First-principles data

* a-In–Ga–Zn–O with cation ratio In:Ga:Zn = 5:1:6, In atom (neighbours O at 1.99, 2.09, 2.12 and 2.49 Å; H at 1.77 Å; nearest metal Zn at 2.94 Å; 1.77 Å from the defect) at an O vacancy holding one H (charge +1; as H on metal; the missing O was bonded to 2 In and 2 Zn; nearest metals In at 1.8 Å, In at 2.1 Å, Zn at 2.4 Å, Zn at 2.7 Å and Zn at 2.9 Å): r²SCAN (remark: not checked against measurements; a learned potential made the glass; includes a lasting rearrangement of the glass; without the cell's charged background, about 0.2 eV higher per unit of positive charge; with the core hole its sign may differ) initial-state In 1s binding-energy shift (relative to its element's mean in the defect-free film) 0.31 eV, initial-state In 1s binding-energy shift (relative to the same atom without the defect) 0.62 eV
* otherwise clean Ge(001)-2×1, reaction SnH2* → Sn* + H2(g) (elimination from an adsorbed fragment; the group's H leaves with one of its own H atoms) bridging the two atoms of one dimer (Ge and Ge), 2.56 nm² cell: r²SCAN+rVV10 (remark: not checked against measurements; the surface rearranged as it relaxed) reaction energy (to the separated products) 0.01 eV, reaction energy (to the adsorbed products, before desorption) -0.05 eV, desorption energy of the gaseous product 0.07 eV
* bare tetragonal SrTiO3(001), SrO-ended, ordered monolayer of the sulfonic acid C6H6O3S (R-SO3H → RSO3* + H*, R = phenyl, H* on a surface anion), packing density 3.3 molecules/nm², 1 per supercell: BEEF-vdW on rev-vdW-DF2 geometries (remark: this kind of calculation missed its lab check; such changes were mostly too negative) change in work function on coating (the step in the vacuum level, with no band bending) 1.03 eV
* a-In–Ga–Zn–O with cation ratio In:Ga:Zn = 1:3:6, O atom (bonded to 1 In, 1 Ga and 1 Zn; 2.86 Å from the defect) at interstitial H (charge -1; as a hydroxyl; nearest metals Zn at 2.4 Å, In at 2.6 Å, Ga at 2.6 Å, Ga at 2.6 Å and Zn at 2.7 Å): r²SCAN (remark: not checked against measurements; a learned potential made the glass; metals trap two of the electrons, and in HSE06 such forms are almost never as stable as charge +1; without the cell's charged background, about 0.2 eV higher per unit of positive charge; with the core hole its sign may differ) initial-state O 1s binding-energy shift (relative to its element's mean in the defect-free film) -0.23 eV, initial-state O 1s binding-energy shift (relative to the same atom without the defect) 0.04 eV
* BN [F-43m], Cu on B's site, net spin 3 μB at charge +1 and 2 μB at charge 0: HSE (remark: such values missed their lab check) relaxation energy (charge +1, from the geometry of charge 0) 0.38 eV, Huang Rhys factor (charge +1, from the geometry of charge 0) 5.0, effective phonon energy (charge +1, along the +1/0 configuration coordinate) 57 meV, relaxation energy (charge 0, from the geometry of charge +1) 0.38 eV, Huang Rhys factor (charge 0, from the geometry of charge +1) 4.9, effective phonon energy (charge 0, along the +1/0 configuration coordinate) 58 meV
* zinc blende Si0.5Ge0.5, substitutional Hg on the Si site (HgSi), an ordered alloy, charge -1, spin 1/2, about Cs symmetry, nucleus: Ge with 3 Si at 2.37 to 2.38 Å and 1 Hg at 2.63 Å, with the most spin: r²SCAN on HSE06 geometries (remark: sensitive to the k-mesh) net spin on the atom (in its Voronoi cell) 0.263 electrons
* AlN (aluminum nitride), substitutional Mg on the Al site next to substitutional C on the N site (MgAl–CN), charge +1, spin 1/2, about C1 symmetry, nucleus: Al with 4 N at 1.87 to 1.96 Å, 2.91 Å from the atom with the most spin: PBEsol on HSE06 geometries (remark: this charge is never the stable one) quadrupole coupling eQVzz/h of ²⁷Al 8.32 MHz, net spin on the atom (in its Voronoi cell) 0.019 electrons
* aniline adsorbed on chlorinated α-Al2O3(0001), with 5.1 terminal Cl and 5.1 bridging OH per nm², coverage 0.73 per nm², reacted: C6H8N (with H from the surface, unbound): r²SCAN+rVV10 (remark: not checked against measurements; other products may be lower) reactive adsorption energy from the gas (negative if exothermic) -1.70 eV
* reaction TiF4* → TiF3* + F* on Al-terminated γ-TiAl(110) precovered with 8.8 CH3 per nm², 1.37 nm² surface supercell: harmonic transition-state theory on rev-vdW-DF2 (remark: this method missed its lab check on clean surfaces' barriers; the layer has a lower arrangement that the search missed; the barrier may be too high, as the path starts above the reactants' lowest state; the surface itself rearranges; the layer rearranges into a higher form than its reference, and a lower one may exist; the search may have missed a lower arrangement of the layer; may include a further rebuilding of the surface; the layer is metastable; any barrier to entering the layer is left out; may be too fast, as any rise to the separated fragments isn't counted) log10 of the reaction probability per collision from the gas (300 °C, if the layer doesn't block it) -1.9
* HfZrO4 [Pc], W on Hf's site next to interstitial H, net spin 1 μB at charge +2 and 2 μB at charge +1, in a metastable form at charge +2: HISS (remark: the pair isn't bound at some charges) mass-weighted displacement ΔQ between the charge states (+2/+1) 1.34 amu^½ Å, largest displacement of an atom between the charge states (+2/+1) 0.09 Å
* Hf in place of one Ta atom 0.6 Å below the N-terminated ε-TaN(10-11) surface: r²SCAN+rVV10 on rescaled rev-vdW-DF2 geometries (remark: the same calculation in rev-vdW-DF2 missed its lab check on pure metals) substitution energy (Hf taken from solid Hf, Ta returned to solid Ta) -1.48 eV, segregation energy (from the like site 3.7 Å deep, negative if this site is favored) -0.12 eV
* TiSi [Pnma], free-standing 1.02 nm diameter [010] nanowire, 20 atoms per repeat, as Ti10Si10, 300 K, current along the wire: RPBE on rescaled r²SCAN geometries (remark: not checked against measurements) ballistic conductance 3.89 G₀, ballistic conductance per cross-sectional area 0.363 ×10¹⁵ S/m², ratio to the bulk's ballistic conductance per area 1.44, ratio to the bulk's conductivity (at the same constant relaxation time) 0.831, share of the ballistic conductance in the better-conducting spin channel 55 %
* a-In2O3, O atom (bonded to 4 In; 3.73 Å from the defect) at an O vacancy holding one H (charge -1; as H on metal; the missing O was bonded to 3 In; nearest metals In at 1.7 Å, In at 1.9 Å, In at 2.2 Å, In at 3.3 Å and In at 3.7 Å): r²SCAN (remark: not checked against measurements; a learned potential made the glass; the structure isn't a minimum in HSE06; it may ionize in a larger cell; metals trap two of the electrons, and in HSE06 such forms are almost never as stable as charge +1; without the cell's charged background, about 0.2 eV higher per unit of positive charge; with the core hole its sign may differ) initial-state O 1s binding-energy shift (relative to its element's mean in the defect-free film) 0.01 eV, initial-state O 1s binding-energy shift (relative to the same atom without the defect) -0.12 eV
* bilayer of GaSe-type GaInS2 (S-Ga-In-S from the bottom) on GaSe midway between AbbA BaaB and AbbA CbbC stacking, sites labeled bottom to top, uppercase for anions and lowercase for cations, strained to the same lattice parameter: rev-vdW-DF2 (remark: not checked against measurements; sensitive to the choice of valence shells) energy relative to AbbA BaaB stacking 13.13 meV per unit cell, interlayer spacing between the facing atomic planes 3.258 Å
* hexagonal MoP (molybdenum phosphide) [P-6m2], free-standing 0.65 nm thick (11-20) film, slab of 4 atomic layers, ordered Cl adlayer (5.6 atoms/nm²) on the top surface: PBEsol on rescaled r²SCAN geometries (remark: functionals differ widely on its moments) largest atomic magnetic moment 0.00 μB
* NbB2 [P6/mmm], Os on Nb's site: r²SCAN (remark: not checked against measurements; the ideal crystal is unstable in this method) solution energy (against bulk Os and bulk Nb) 3.59 eV
* polar Pca2₁ phase of HfO2 with 6.25 cat.% Eu and compensating vacancies on 1.56% of O sites, all stresses relaxed to zero, one SQS model Hf30Eu2O63, homogeneous (not domain-wall) switching with polar and spacer layers swapped: r²SCAN (remark: not checked against measurements) energy of the reversed state relative to the start, with the dopants left in place 18.9 meV per formula unit, spontaneous polarization (half the charge switched along c) 46.5 μC/cm²
* conversion of the ring species cyclo[CH2CH2CH2CH2CH2CH2]* to cyclo[CH2CH2CH2CH2CH2CH]* with release of H* onto Ir(100): harmonic transition-state theory on RPBE//rev-vdW-DF2 log10 of the backward rate constant in s⁻¹ (300 °C, per site at unit coverages) 8.3, log10 of the reaction probability per collision from the gas (300 °C) -10.0
* a-In–Ga–Zn–O with cation ratio In:Ga:Zn = 4:1:1, O atom (bonded to 3 In; 3.25 Å from the defect) at an O vacancy with one H 3.7 Å away (charge -1; as H on metal; the missing O was bonded to 4 In; the metals nearest to the vacant site are Ga at 1.7 Å, In at 1.7 Å, In at 1.8 Å, In at 3.2 Å and Zn at 3.6 Å): r²SCAN (remark: not checked against measurements; a learned potential made the glass; it may ionize in a larger cell; metals trap two of the electrons, and in HSE06 such forms are almost never as stable as charge +1; without the cell's charged background, about 0.2 eV higher per unit of positive charge; with the core hole its sign may differ) initial-state O 1s binding-energy shift (relative to its element's mean in the defect-free film) -0.47 eV, initial-state O 1s binding-energy shift (relative to the same atom without the defect) -0.07 eV
* near-interface Ge dangling bond (back bonds: 2 Ge, 1 O) in HfO2 on Ge(001), 0.4 Å into the Ge from interface 2, the lower (001) face of Ge against HfO2, total charge 0, reaction: among the atoms of Ge-H + HF, a step that breaks Ge-H, O-Hf, Hf-O, O-H and Hf-F and forms Ge-F, Hf-O and H-H: HISS (remark: one path at one site in one model; a more direct path may be much lower; an end point may not be fully relaxed; may include a change elsewhere in the stack; more than one step, with one saddle converged; not checked against measurements) energy of the transition state relative to the neutral passivated site alone and HF in the gas 0.52 eV
* tetragonal BaTiO3 [P4mm], Si on O's site, on the 1b site with 2 Ti neighbours at a mean 2.05 Å: r²SCAN with HSE06 band edges (remark: the perfect host is probably unstable at 0 K; a charge may not be stable; an unsure finite-size correction; the host's gap is unsure) transition level above valence band (+6/+4) 2.78 eV, transition level below conduction band (+6/+4) 0.52 eV
* monolayer PtS2 on a polar monolayer of α-In2Se3-type Al2Te3, 2×2 on √3×√3 cells, rotated by 30°, the polar layer strained to fit, the polar layer's dipole towards PtS2, which lies on its fourfold side: optB86b-vdW (remark: not checked against measurements; rough, as the gap is nearly or fully closed) valence band maximum relative to the vacuum above -4.758 eV, conduction band minimum relative to the vacuum above -4.748 eV
* amorphous InGaZnO4 surface with 6.9 OH groups per nm², band of the O-H stretch of OH bonded to Al and In (one mode per cell) at the reacting site after the step O-H* + AlMe3 → O-AlMe2* + CH4, 1.2 nm² supercell: GGA-PBEsol (remark: one small patch, and a learned potential made the glass; the product may have lower forms) mean length of the stretching bonds 0.970 Å
* Si(110)–SiO2 interface, Si atom (bonded to 1 O at 1.62 Å and 3 Si at 2.32 to 2.34 Å; bonded to the added O; 3.2 Å into the Si from the interface) at interstitial O (charge 0; 2.0 Å into the Si from the interface) in a stack: HSE06 ΔSCF (remark: atoms' shifts narrowly missed their lab check; one small model of the interface; the frozen core made Si's shifts 12% too large in test molecules) core-level Si 2p binding-energy shift (relative to the same atom without the defect) 0.70 eV